Calculated properties

| Formula | System | Theory | Remark | ΔE_des of the etch product [eV] |
|---|---|---|---|---|
| amorphous HfO2 with 6.7 F per nm² | reaction HfH* + 3 F* → Hf vacancy + HfHF3(g) at a top Hf atom (originally bonded to 5 F and 1 O), 1.19 nm² cell | rev-vdW-DF2//r²SCAN+rVV10 | not checked against measurements; one patch of a glass that a learned potential made; the surface is metastable, as it has a lower form | 3.49 |
| α-AlF3(01-12) at its sixfold site | reaction Al(dmae)2* + F* → Al vacancy + AlF(dmae)2(g) (dmae = 2-dimethylaminoethoxide) at a top Al atom (originally bonded to 6 F), 1.92 nm² cell | r²SCAN+rVV10 | not checked against measurements; crowded by its periodic images | 5.93 |
| fluorinated α-Al₂O₃(0001) with 15.3 F/nm² | reaction Al(Me2amd)* + 2 F* → Al vacancy + AlF2(Me2amd)(g) (Me2amd = N,N'-dimethylacetamidinate) at a top Al atom (originally bonded to 3 O and 3 F), 1.37 nm² cell | r²SCAN+rVV10 | not checked against measurements | 2.19 |
| HfF₄(100) with one added HfF₄ unit | reaction Hf(acac)2* + 2 F* → HfF2(acac)2(g) at the added Hf atom (originally bonded to 6 F), 1.52 nm² cell | ωB97M-V//r²SCAN+rVV10 | not checked against measurements | 3.19 |